PBEsol predicts that Ta2ZnC (space group R-3m) has an E_f of -0.41 eV atom⁻¹.
PBEsol predicts that Zn2SnPbW2O12 (space group P-3) has an E_f of -1.69 eV atom⁻¹.
PBEsol+D3(BJ) gives ordered Cs2Rb0.5K0.5As (space group P-6m2) (remark: doubtful: it includes the strain energy of another functional's geometry) an E_f of -0.35 eV atom⁻¹.
LDA gives Ti3CrGe4 (space group R-3m) (remark: doubtful: it includes the strain energy of another functional's geometry) an E_f of -0.34 eV atom⁻¹.